First-principles data

DFT-HSE06 gives NaCoRhF6 (P312) a calculated electronic band gap of 3.71 eV. PBEsol+DMFT predicts that Co3Pt2 (P-3m1) has a calculated electronic band gap of 0.00 eV. DFT-HSE06 gives monoclinic Hg₃Zn₂CdS₃Se₃ (Cm) a calculated electronic band gap of 0.94 eV. DFT-PBEsol predicts that Co3N (P6322) (+1.6% biaxial strain in the (10-10) plane) has a calculated electronic band gap of 0.00 eV. TASK predicts that Y2CoNi4Si3 (P-4m2) (at 2 GPa) has a calculated electronic band gap of 0.00 eV. DD-RSH-CAM predicts that C4H4O2 (P21) (+3% biaxial strain in the (001) plane, other dimensions held) has a calculated electronic band gap of 7.74 eV. TPSS gives tetragonal ordered HgSe₀.₂Te₀.₈ (I-4m2) (in the Cd₅SeTe₄ lattice) a calculated electronic band gap of 0.00 eV. DFT-PBEsol predicts that monoclinic Ta₂NbSbO₁₀ (Pm) ((010) in-plane biaxial strain of +4.5%) has a calculated electronic band gap of 1.48 eV. DFT-HSE06 predicts that rhombohedral ordered Bi₂S₀.₅Se₀.₅Te₂ (R3m) (uniaxially strained by +1% along [11-20]) has a calculated electronic band gap of 0.47 eV. rSCAN gives cubic ZrAgZn₂ (Fm-3m) a calculated electronic band gap of 0.00 eV. MS0 gives orthorhombic Ta₂Mn₂FeAl (Cmcm) a calculated electronic band gap of 0.00 eV. DFT-PBEsol predicts that In2B2PAs3 (Cm) (+0.75% biaxial strain in the (010) plane) has a calculated electronic band gap of 0.00 eV. DFT-r2SCAN gives tetragonal BaSrYTaO₆ (I-4) a calculated electronic band gap of 4.28 eV. HSE06+D3 predicts that CH7N7O4 (Pc) (at 3 GPa) has a calculated electronic band gap of 3.26 eV. optB88-vdW predicts that monoclinic VOI (P2/c) has a calculated electronic band gap of 0.00 eV. HSE06+D3 predicts that Al6TeSe2S3 (P3m1) (on the lattice of Ga6TeSe2S3) has a calculated electronic band gap of 1.18 eV. DFT-HSE06 predicts that tetragonal YCo₂Si₂ (I4/mmm) has a calculated electronic band gap of 0.00 eV. rMS-RPBEl gives tetragonal Y₆Ga₃O₂ (I4/mmm) a calculated electronic band gap of 0.00 eV. DFT-r2SCAN gives F (C2/m) a calculated electronic band gap of 3.45 eV. PBEsol+D3(BJ) gives rhombohedral ordered Mg₀.₆Zn₀.₄S₀.₂Te₀.₈ (R3m) a calculated electronic band gap of 0.91 eV. WC predicts that NiPt (Amm2) has a calculated electronic band gap of 0.00 eV. Experiment gives Pt0.5Ni0.5 (alloy, disordered fcc, Fm-3m) a band gap of 0 eV (a metal, no gap). optB88-vdW gives monoclinic Co₃Pt₈ (C2/m) a calculated electronic band gap of 0.00 eV. B1WC predicts that monoclinic Na₄Y₂ScInSe₈ (C2/m) has a calculated electronic band gap of 1.35 eV. HSE06+D3(BJ) predicts that triclinic C₄H₆Cl₁₀Si₄ (P-1) (pressure: 4 GPa) has a calculated electronic band gap of 6.18 eV.